We ran LDA on rhombohedral Re3WS4Se4 in R3m (remark: doubtful: it includes the strain energy of another functional's geometry) and found that its mixing energy relative to WSSe and ReSSe in the R3m structure is -24.11 meV/atom.